Calculated properties

| Formula | Symmetry | System | Theory | Result |
|---|---|---|---|---|
| W2CoPtP2 | Pmn2_1 | (1 0 0) face, film thickness 5.9 Å | DFT (PBE) | mean distance to the nearest neighbour 2.317 Å; distance between the film's outermost nuclei 4.603 Å; shortest distance between two atoms 2.215 Å |
| MoSeTe | P-3m1 | 2D sheet, N = 2 layers | PBE+D3(BJ) | mean distance to the nearest neighbour 2.595 Å; height between the outermost atoms 9.980 Å; mean spacing of the layers 6.407 Å |
| TaW2N3 | P-62c | (10-10) surface, 4.3 Å film | DFT (PBE) | mean distance to the nearest neighbour 2.122 Å; distance between the film's outermost nuclei 2.716 Å; shortest distance between two atoms 2.103 Å |
| NbW2S6 | Cm | sheet, 1 layer | r2SCAN+D3(BJ) | mean distance to the nearest neighbour 2.412 Å; height between the outermost atoms 3.123 Å; lattice constant a 3.238 Å; lattice constant b 16.85 Å |
| GaP | - | (110) thin film, t ≈ 10 Å, outermost P atoms replaced with N | DFT (PBEsol) | mean distance to the nearest neighbour 2.129 Å; height between the outermost atoms 6.745 Å; distance from a replaced site to the nearest atom of the rest of the film 1.923 Å |
| WMo | Cmmm | (1 0 0) face, film thickness 7.9 Å | DFT (PBEsol) | mean distance to the nearest neighbour 2.641 Å; distance between the film's outermost nuclei 6.040 Å; shortest distance between two atoms 2.607 Å |
| rocksalt YO | - | (0 0 1) face, film thickness 9.6 Å | DFT (PBE) | mean distance to the nearest neighbour 2.321 Å; distance between the film's outermost nuclei 7.318 Å; shortest distance between two atoms 2.226 Å |
| Si4C3Ge | Cm | (0 1 0) face, film thickness 8.1 Å | DFT (PBE) | mean distance to the nearest neighbour 1.924 Å; distance between the film's outermost nuclei 8.283 Å; shortest distance between two atoms 1.786 Å |
| PbSiC2 | R3m | (11-20) face, film thickness 8.5 Å | DFT (PBEsol) | mean distance to the nearest neighbour 1.947 Å; distance between the film's outermost nuclei 8.018 Å; shortest distance between two atoms 1.788 Å |
| fct FePt | - | (1 1 0) face, film thickness 11.4 Å | DFT (PBEsol) | mean distance to the nearest neighbour 2.619 Å; distance between the film's outermost nuclei 9.430 Å; shortest distance between two atoms 2.597 Å |
| CdS | P6_3/mmc | (10-10) face, film thickness 9.9 Å | DFT (PBEsol) | mean distance to the nearest neighbour 2.668 Å; distance between the film's outermost nuclei 8.768 Å; shortest distance between two atoms 2.653 Å |
| Cu | - | (111) thin film, t ≈ 10 Å, outermost Cu atoms replaced with Ni | DFT (PBE) | mean distance to the nearest neighbour 2.519 Å; height between the outermost atoms 8.286 Å; distance from a replaced site to the nearest atom of the rest of the film 2.508 Å |
| RuPd2NiGe2 | P-4m2 | (0 0 1) face, film thickness 6.5 Å | DFT (PBE) | mean distance to the nearest neighbour 2.558 Å; distance between the film's outermost nuclei 4.322 Å; shortest distance between two atoms 2.510 Å |
| InGaSb2 | Pmn2_1 | (1 0 0) face, film thickness 4.5 Å | DFT (r2SCAN) | mean distance to the nearest neighbour 2.662 Å; distance between the film's outermost nuclei 2.943 Å; shortest distance between two atoms 2.608 Å |
| GaAl2N3 | P-3m1 | (11-20) face, film thickness 4.4 Å | DFT (r2SCAN) | mean distance to the nearest neighbour 1.987 Å; distance between the film's outermost nuclei 2.943 Å; shortest distance between two atoms 1.951 Å |
| RuIr2NiAl4 | R-3m | (10-10) face, film thickness 4.8 Å | DFT (PBEsol) | mean distance to the nearest neighbour 2.473 Å; distance between the film's outermost nuclei 3.657 Å; shortest distance between two atoms 2.396 Å |
| TiCd | P4/nmm | (100) surface, 8.6 Å film | DFT (PBEsol) | mean distance to the nearest neighbour 2.762 Å; distance between the film's outermost nuclei 6.841 Å; shortest distance between two atoms 2.654 Å |
| MgSn2GeO4 | Pm | 2D sheet, N = 2 layers | rVV10 | mean distance to the nearest neighbour 2.063 Å; height between the outermost atoms 7.225 Å; mean spacing of the layers 4.771 Å |
| 2H-CuScO2 | P63/mmc | (11-20) surface, 8.1 Å film | DFT (PBE) | mean distance to the nearest neighbour 1.897 Å; distance between the film's outermost nuclei 6.382 Å; shortest distance between two atoms 1.833 Å |
| AgNO2 | Imm2 | 2D sheet, 1 ML | r2SCAN+D3(BJ) | mean distance to the nearest neighbour 1.464 Å; height between the outermost atoms 2.122 Å; lattice constant a 3.107 Å; lattice constant b 4.878 Å |
| InGaZnO4 | R3m | (11-20) surface, 6.6 Å film | DFT (PBEsol) | mean distance to the nearest neighbour 1.938 Å; distance between the film's outermost nuclei 5.231 Å; shortest distance between two atoms 1.850 Å |
| β-NaS | - | (11-20) face, film thickness 4.5 Å | DFT (r2SCAN) | mean distance to the nearest neighbour 2.420 Å; distance between the film's outermost nuclei 2.441 Å; shortest distance between two atoms 2.135 Å |
| ZrTiInN | P-6m2 | (11-20) face, film thickness 6.4 Å | DFT (PBE) | mean distance to the nearest neighbour 2.283 Å; distance between the film's outermost nuclei 4.865 Å; shortest distance between two atoms 1.937 Å |
| Al2Cu | - | (101) thin film, t ≈ 10 Å, outermost Cu atoms replaced with Pt | DFT (PBE) | mean distance to the nearest neighbour 2.501 Å; height between the outermost atoms 8.351 Å; distance from a replaced site to the nearest atom of the rest of the film 2.486 Å |